Computed values

LDA run on ordered Cd0.125Zn0.875O in P3m1, #156, neutral O interstitial, 48 atoms per supercell, pure elements as reference (remark: doubtful: it includes the strain energy of another functional's geometry) finished: formation energy E_f = 0.7 eV
rMS-RPBEl run on Ni3Bi2Se2 in I213, neutral Se vacancy, 28-atom cell, from the pure elements (remark: doubtful: it includes the strain energy of another functional's geometry) finished: formation energy E_f = 1.9 eV
MACE-MPA-0 (machine-learned potential) run on Sn2Si4CGe5 in R3, #146, neutral missing Si atom (next to 4 Ge), 24 atoms per supercell, pure elements as reference finished: formation energy E_f = 1.0 eV
HSE06 run on La2ZnO2 in I4/mmm, #139, neutral La interstitial, 25 atoms per supercell, pure elements as reference (remark: doubtful: it includes the strain energy of another functional's geometry) finished: formation energy E_f = 2.9 eV
PBEsol run on TaNb2WP4 in Pmm2, #25, neutral missing P atom (next to 2 Nb and 4 W), 32 atoms per supercell, pure elements as reference finished: formation energy E_f = 3.9 eV
r2SCAN run on Ni7B3 in P63mc, neutral C interstitial, 40-atom cell, Ni-rich finished: formation energy E_f = 2.3 eV
PET-OMat-S (machine-learned potential) run on Y4Cu2ZnGa in R-3m, #166, neutral Zn-on-Y antisite defect (next to 4 Cu, 3 Ga and 1 Zn), 32 atoms per supercell, pure elements as reference finished: formation energy E_f = 0.9 eV
PBEsol run on Nb8As3P5 in Cmm2, neutral As vacancy (site 1 of 2), 32-atom cell, from the pure elements finished: formation energy E_f = 3.8 eV